Computed values

r2SCAN + spin-orbit coupling + Boltzmann transport with a constant mean free path gives CaRh2Si2 [I4/mmm] (r2SCAN structure) (remark: not checked against measurements) a [ρ(B) − ρ(0)]/ρ(0) (orbital, B ⊥ J, mean of three axes, Bλ = 100 T nm) of 0.55 %, a [ρ(B) − ρ(0)]/ρ(0) (orbital, B ⊥ J, mean of three axes, Bλ = 1000 T nm) of 16 %, an ordinary (orbital) longitudinal magnetoresistance averaged over three axes at a field–mean-free-path product of 100 T nm of 0.15 % and an ordinary (orbital) longitudinal magnetoresistance averaged over three axes at a field–mean-free-path product of 1000 T nm of 7.8 %.
PBEsol + Boltzmann transport with a constant mean free path gives YNiIn2 [Cmcm] (relaxed using the r2SCAN functional, a the shortest axis and b the longest) (remark: not checked against measurements) a [ρ(B) − ρ(0)]/ρ(0) (orbital, B ⊥ J, mean of three axes, Bλ = 100 T nm) of 1.6 %, a [ρ(B) − ρ(0)]/ρ(0) (orbital, B ⊥ J, mean of three axes, Bλ = 1000 T nm) of 30 %, an ordinary (orbital) longitudinal magnetoresistance averaged over three axes at a field–mean-free-path product of 100 T nm of 0.48 % and an ordinary (orbital) longitudinal magnetoresistance averaged over three axes at a field–mean-free-path product of 1000 T nm of 9.7 %.
HSE06 + Boltzmann transport with a constant mean free path predicts that Zr5Sn3B [P63/mcm] (structure optimized with r2SCAN) (remark: not checked against measurements) has a [ρ(B) − ρ(0)]/ρ(0) (orbital, B ⊥ J, mean of three axes, Bλ = 100 T nm) of 4.1 %, a [ρ(B) − ρ(0)]/ρ(0) (orbital, B ⊥ J, mean of three axes, Bλ = 1000 T nm) of 67 %, an ordinary (orbital) longitudinal magnetoresistance averaged over three axes at a field–mean-free-path product of 100 T nm of 1.8 % and an ordinary (orbital) longitudinal magnetoresistance averaged over three axes at a field–mean-free-path product of 1000 T nm of 20 %.
r2SCAN + Boltzmann transport with a constant mean free path predicts that cubic Laves phase SrPd2 [Fd-3m] (structure optimized with r2SCAN) (remark: not checked against measurements) has a [ρ(B) − ρ(0)]/ρ(0) (orbital, B ⊥ J, mean of three axes, Bλ = 100 T nm) of 1.3 %, a [ρ(B) − ρ(0)]/ρ(0) (orbital, B ⊥ J, mean of three axes, Bλ = 1000 T nm) of 61 %, an ordinary (orbital) longitudinal magnetoresistance averaged over three axes at a field–mean-free-path product of 100 T nm of 0.39 % and an ordinary (orbital) longitudinal magnetoresistance averaged over three axes at a field–mean-free-path product of 1000 T nm of 8.0 %.
r2SCAN + Boltzmann transport with a constant mean free path predicts that Lu5Ir2 [C2/c] (r2SCAN-relaxed structure, b < c < a) (remark: not checked against measurements) has a [ρ(B) − ρ(0)]/ρ(0) (orbital, B ⊥ J, mean of three axes, Bλ = 100 T nm) of 4.0 %, a [ρ(B) − ρ(0)]/ρ(0) (orbital, B ⊥ J, mean of three axes, Bλ = 1000 T nm) of 79 %, an ordinary (orbital) longitudinal magnetoresistance averaged over three axes at a field–mean-free-path product of 100 T nm of 2.1 % and an ordinary (orbital) longitudinal magnetoresistance averaged over three axes at a field–mean-free-path product of 1000 T nm of 38 %.
HSE06 + Boltzmann transport with a constant mean free path gives D019 Mg0.25Cd0.75 (structure optimized with r2SCAN) (remark: not checked against measurements) a [ρ(B) − ρ(0)]/ρ(0) (orbital, B ⊥ J, mean of three axes, Bλ = 100 T nm) of 5.4 %, a [ρ(B) − ρ(0)]/ρ(0) (orbital, B ⊥ J, mean of three axes, Bλ = 1000 T nm) of 110 %, an ordinary (orbital) longitudinal magnetoresistance averaged over three axes at a field–mean-free-path product of 100 T nm of 2.9 % and an ordinary (orbital) longitudinal magnetoresistance averaged over three axes at a field–mean-free-path product of 1000 T nm of 38 %.
LAK + Boltzmann transport with a constant mean free path predicts that OsGe2 [C2/m] (r2SCAN structure, axes b < c < a) (remark: not checked against measurements; its Fermi surface is small, so slight doping could change this greatly; it has a gap, or nearly one, in some functional, so may be no metal) has a [ρ(B) − ρ(0)]/ρ(0) (orbital, B ⊥ J, mean of three axes, Bλ = 100 T nm) of 3.4 %, a [ρ(B) − ρ(0)]/ρ(0) (orbital, B ⊥ J, mean of three axes, Bλ = 1000 T nm) of 150 %, an ordinary (orbital) longitudinal magnetoresistance averaged over three axes at a field–mean-free-path product of 100 T nm of 0.89 % and an ordinary (orbital) longitudinal magnetoresistance averaged over three axes at a field–mean-free-path product of 1000 T nm of 15 %.
r2SCAN + Boltzmann transport with a constant mean free path predicts that Y2Cu2In [P4/mbm] (structure optimized with r2SCAN) (remark: not checked against measurements) has a [ρ(B) − ρ(0)]/ρ(0) (orbital, B ⊥ J, mean of three axes, Bλ = 100 T nm) of 3.0 %, a [ρ(B) − ρ(0)]/ρ(0) (orbital, B ⊥ J, mean of three axes, Bλ = 1000 T nm) of 45 %, an ordinary (orbital) longitudinal magnetoresistance averaged over three axes at a field–mean-free-path product of 100 T nm of 1.2 % and an ordinary (orbital) longitudinal magnetoresistance averaged over three axes at a field–mean-free-path product of 1000 T nm of 16 %.
PBEsol + Boltzmann transport with a constant mean free path predicts that LuNiSn [Pnma] (r2SCAN-relaxed structure, b < a < c) (remark: not checked against measurements) has a [ρ(B) − ρ(0)]/ρ(0) (orbital, B ⊥ J, mean of three axes, Bλ = 100 T nm) of 2.3 %, a [ρ(B) − ρ(0)]/ρ(0) (orbital, B ⊥ J, mean of three axes, Bλ = 1000 T nm) of 46 %, an ordinary (orbital) longitudinal magnetoresistance averaged over three axes at a field–mean-free-path product of 100 T nm of 1.4 % and an ordinary (orbital) longitudinal magnetoresistance averaged over three axes at a field–mean-free-path product of 1000 T nm of 26 %.
HSE06 + Boltzmann transport with a constant mean free path predicts that Ir2Al9 [P21/c] (r2SCAN-optimized geometry with lattice parameters a < b < c) (remark: not checked against measurements) has a [ρ(B) − ρ(0)]/ρ(0) (orbital, B ⊥ J, mean of three axes, Bλ = 100 T nm) of 2.0 %, a [ρ(B) − ρ(0)]/ρ(0) (orbital, B ⊥ J, mean of three axes, Bλ = 1000 T nm) of 51 %, an ordinary (orbital) longitudinal magnetoresistance averaged over three axes at a field–mean-free-path product of 100 T nm of 1.0 % and an ordinary (orbital) longitudinal magnetoresistance averaged over three axes at a field–mean-free-path product of 1000 T nm of 23 %.
PBEsol + Boltzmann transport with a constant mean free path predicts that Zr2Ga3 [Fdd2] (relaxed using the r2SCAN functional, c the shortest axis and b the longest) (remark: not checked against measurements) has a [ρ(B) − ρ(0)]/ρ(0) (orbital, B ⊥ J, mean of three axes, Bλ = 100 T nm) of 1.4 %, a [ρ(B) − ρ(0)]/ρ(0) (orbital, B ⊥ J, mean of three axes, Bλ = 1000 T nm) of 37 %, an ordinary (orbital) longitudinal magnetoresistance averaged over three axes at a field–mean-free-path product of 100 T nm of 0.51 % and an ordinary (orbital) longitudinal magnetoresistance averaged over three axes at a field–mean-free-path product of 1000 T nm of 14 %.
r2SCAN + spin-orbit coupling + Boltzmann transport with a constant mean free path gives La2Cu2In [P4/mbm] (structure optimized with r2SCAN) (remark: not checked against measurements) a [ρ(B) − ρ(0)]/ρ(0) (orbital, B ⊥ J, mean of three axes, Bλ = 100 T nm) of 3.2 %, a [ρ(B) − ρ(0)]/ρ(0) (orbital, B ⊥ J, mean of three axes, Bλ = 1000 T nm) of 61 %, an ordinary (orbital) longitudinal magnetoresistance averaged over three axes at a field–mean-free-path product of 100 T nm of 1.1 % and an ordinary (orbital) longitudinal magnetoresistance averaged over three axes at a field–mean-free-path product of 1000 T nm of 21 %.
r2SCAN + Boltzmann transport with a constant mean free path gives TiP-type ZrAs (structure optimized with r2SCAN) (remark: not checked against measurements) a [ρ(B) − ρ(0)]/ρ(0) (orbital, B ⊥ J, mean of three axes, Bλ = 100 T nm) of 4.0 %, a [ρ(B) − ρ(0)]/ρ(0) (orbital, B ⊥ J, mean of three axes, Bλ = 1000 T nm) of 99 %, an ordinary (orbital) longitudinal magnetoresistance averaged over three axes at a field–mean-free-path product of 100 T nm of 2.2 % and an ordinary (orbital) longitudinal magnetoresistance averaged over three axes at a field–mean-free-path product of 1000 T nm of 34 %.
PBEsol + Boltzmann transport with a constant mean free path predicts that rock-salt LaSb [Fm-3m] (r2SCAN structure) (remark: not checked against measurements; without dispersion, so weakly bound layers or chains may lie too far apart) has a [ρ(B) − ρ(0)]/ρ(0) (orbital, B ⊥ J, mean of three axes, Bλ = 100 T nm) of 3.8 %, a [ρ(B) − ρ(0)]/ρ(0) (orbital, B ⊥ J, mean of three axes, Bλ = 1000 T nm) of 150 %, an ordinary (orbital) longitudinal magnetoresistance averaged over three axes at a field–mean-free-path product of 100 T nm of 0.36 % and an ordinary (orbital) longitudinal magnetoresistance averaged over three axes at a field–mean-free-path product of 1000 T nm of 2.9 %.
PBEsol + Boltzmann transport with a constant mean free path predicts that Ba3Ge2N2 [P21/m] (r2SCAN-relaxed structure, b < a < c) (remark: not checked against measurements; without dispersion, so weakly bound layers or chains may lie too far apart) has a [ρ(B) − ρ(0)]/ρ(0) (orbital, B ⊥ J, mean of three axes, Bλ = 100 T nm) of 1.2 %, a [ρ(B) − ρ(0)]/ρ(0) (orbital, B ⊥ J, mean of three axes, Bλ = 1000 T nm) of 65 %, an ordinary (orbital) longitudinal magnetoresistance averaged over three axes at a field–mean-free-path product of 100 T nm of 1.2 % and an ordinary (orbital) longitudinal magnetoresistance averaged over three axes at a field–mean-free-path product of 1000 T nm of 46 %.
LAK + Boltzmann transport with a constant mean free path predicts that Ca5Pt3 [I4/mcm] (r2SCAN structure) (remark: not checked against measurements) has a [ρ(B) − ρ(0)]/ρ(0) (orbital, B ⊥ J, mean of three axes, Bλ = 100 T nm) of 2.9 %, a [ρ(B) − ρ(0)]/ρ(0) (orbital, B ⊥ J, mean of three axes, Bλ = 1000 T nm) of 85 %, an ordinary (orbital) longitudinal magnetoresistance averaged over three axes at a field–mean-free-path product of 100 T nm of 1.3 % and an ordinary (orbital) longitudinal magnetoresistance averaged over three axes at a field–mean-free-path product of 1000 T nm of 26 %.
PBEsol + Boltzmann transport with a constant mean free path gives A15 Zr3Au (structure optimized with r2SCAN) (remark: not checked against measurements) a [ρ(B) − ρ(0)]/ρ(0) (orbital, B ⊥ J, mean of three axes, Bλ = 100 T nm) of 2.1 %, a [ρ(B) − ρ(0)]/ρ(0) (orbital, B ⊥ J, mean of three axes, Bλ = 1000 T nm) of 49 %, an ordinary (orbital) longitudinal magnetoresistance averaged over three axes at a field–mean-free-path product of 100 T nm of 0.81 % and an ordinary (orbital) longitudinal magnetoresistance averaged over three axes at a field–mean-free-path product of 1000 T nm of 11 %.
PBEsol + Boltzmann transport with a constant mean free path gives Cs5Hg19 [I4/m] (structure optimized with r2SCAN) (remark: not checked against measurements) a [ρ(B) − ρ(0)]/ρ(0) (orbital, B ⊥ J, mean of three axes, Bλ = 100 T nm) of 6.2 %, a [ρ(B) − ρ(0)]/ρ(0) (orbital, B ⊥ J, mean of three axes, Bλ = 1000 T nm) of 94 %, an ordinary (orbital) longitudinal magnetoresistance averaged over three axes at a field–mean-free-path product of 100 T nm of 2.4 % and an ordinary (orbital) longitudinal magnetoresistance averaged over three axes at a field–mean-free-path product of 1000 T nm of 27 %.
r2SCAN + Boltzmann transport with a constant mean free path gives D019 Mg3Sn (structure optimized with r2SCAN) (remark: not checked against measurements) a [ρ(B) − ρ(0)]/ρ(0) (orbital, B ⊥ J, mean of three axes, Bλ = 100 T nm) of 2.8 %, a [ρ(B) − ρ(0)]/ρ(0) (orbital, B ⊥ J, mean of three axes, Bλ = 1000 T nm) of 77 %, an ordinary (orbital) longitudinal magnetoresistance averaged over three axes at a field–mean-free-path product of 100 T nm of 1.4 % and an ordinary (orbital) longitudinal magnetoresistance averaged over three axes at a field–mean-free-path product of 1000 T nm of 24 %.
LAK + Boltzmann transport with a constant mean free path gives BaRh2Ge2 [I4/mmm] (structure optimized with r2SCAN) (remark: not checked against measurements) a [ρ(B) − ρ(0)]/ρ(0) (orbital, B ⊥ J, mean of three axes, Bλ = 100 T nm) of 0.84 %, a [ρ(B) − ρ(0)]/ρ(0) (orbital, B ⊥ J, mean of three axes, Bλ = 1000 T nm) of 20 %, an ordinary (orbital) longitudinal magnetoresistance averaged over three axes at a field–mean-free-path product of 100 T nm of 0.23 % and an ordinary (orbital) longitudinal magnetoresistance averaged over three axes at a field–mean-free-path product of 1000 T nm of 5.6 %.
HSE06 + Boltzmann transport with a constant mean free path predicts that Sc2Pt3Si2 [Pbam] (r2SCAN structure, axes c < a < b) (remark: not checked against measurements) has a [ρ(B) − ρ(0)]/ρ(0) (orbital, B ⊥ J, mean of three axes, Bλ = 100 T nm) of 1.1 %, a [ρ(B) − ρ(0)]/ρ(0) (orbital, B ⊥ J, mean of three axes, Bλ = 1000 T nm) of 54 %, an ordinary (orbital) longitudinal magnetoresistance averaged over three axes at a field–mean-free-path product of 100 T nm of 0.26 % and an ordinary (orbital) longitudinal magnetoresistance averaged over three axes at a field–mean-free-path product of 1000 T nm of 9.0 %.
HSE06 + Boltzmann transport with a constant mean free path predicts that Hf2Ga3 [Fdd2] (relaxed using the r2SCAN functional, c the shortest axis and b the longest) (remark: not checked against measurements) has a [ρ(B) − ρ(0)]/ρ(0) (orbital, B ⊥ J, mean of three axes, Bλ = 100 T nm) of 1.3 %, a [ρ(B) − ρ(0)]/ρ(0) (orbital, B ⊥ J, mean of three axes, Bλ = 1000 T nm) of 36 %, an ordinary (orbital) longitudinal magnetoresistance averaged over three axes at a field–mean-free-path product of 100 T nm of 0.49 % and an ordinary (orbital) longitudinal magnetoresistance averaged over three axes at a field–mean-free-path product of 1000 T nm of 14 %.
LAK + Boltzmann transport with a constant mean free path predicts that Y3In5 [Cmcm] (r2SCAN structure, axes b < a < c) (remark: not checked against measurements) has a [ρ(B) − ρ(0)]/ρ(0) (orbital, B ⊥ J, mean of three axes, Bλ = 100 T nm) of 4.1 %, a [ρ(B) − ρ(0)]/ρ(0) (orbital, B ⊥ J, mean of three axes, Bλ = 1000 T nm) of 74 %, an ordinary (orbital) longitudinal magnetoresistance averaged over three axes at a field–mean-free-path product of 100 T nm of 1.8 % and an ordinary (orbital) longitudinal magnetoresistance averaged over three axes at a field–mean-free-path product of 1000 T nm of 20 %.
HSE06 + Boltzmann transport with a constant mean free path predicts that CrB-type SrGe (relaxed using the r2SCAN functional, c the shortest axis and b the longest) (remark: not checked against measurements) has a [ρ(B) − ρ(0)]/ρ(0) (orbital, B ⊥ J, mean of three axes, Bλ = 100 T nm) of 1.2 %, a [ρ(B) − ρ(0)]/ρ(0) (orbital, B ⊥ J, mean of three axes, Bλ = 1000 T nm) of 56 %, an ordinary (orbital) longitudinal magnetoresistance averaged over three axes at a field–mean-free-path product of 100 T nm of 0.35 % and an ordinary (orbital) longitudinal magnetoresistance averaged over three axes at a field–mean-free-path product of 1000 T nm of 6.5 %.